{"compound": "Sr₂YScAg₄Zn₂", "space_group": "C222, no. 21", "method": "OFR2", "electronic density of states near the Fermi level (within about 0.2 eV) [states/eV per atom]": 0.874}
{"compound": "indium aluminum oxide In₆Al₂O", "space_group": "Fm3̄m, no. 225", "method": "HSE06", "theoretical band-gap energy [eV]": 0.0}
{"compound": "CsYIn₂I₄Br₂", "space_group": "P1, no. 1", "system": "+1% uniaxial strain along [001]", "method": "r²SCAN", "remark": "without LO-TO splitting", "ω_max(Γ) [1/cm]": 176}
{"compound": "Mo₂Co₃Ag intermetallic", "space_group": "P6̄m2, no. 187", "method": "HSE12", "net spin moment [μB per atom]": 1.3}
{"compound": "platinum aluminum gallium germanide Pt₄Al₃GaGe₄", "space_group": "P4̄3m, no. 215", "method": "HSE06", "volume per atom [A^3/atom]": 17}
{"compound": "GaSi5", "space_group": "P-3m1", "method": "LDA", "E_f [eV per atom]": 0.4}
{"compound": "ordered In₁.₅Al₀.₅Se₃", "space_group": "R3, no. 146", "system": "-1.5% biaxial strain in the (0001) plane", "method": "rev-vdW-DF2", "theoretical band-gap energy [eV]": 0.0}
{"compound": "NbMnFeSn intermetallic", "space_group": "F4̄3m, no. 216", "method": "PBEsol", "volume per atom [A^3/atom]": 14}